DFT results

Q: What does r²SCAN+rVV10 give for MoF6 adsorbed on bare WC(0001) with an outermost W layer (supercell area of 0.88 nm²)?
A: The shortest fluorine–tungsten distance, from the molecule to the surface is 2.07 Å, the Δd_max(Mo–F)/d0 upon adsorption is 12 % and the adsorbate net charge from Bader analysis is -1.24 e.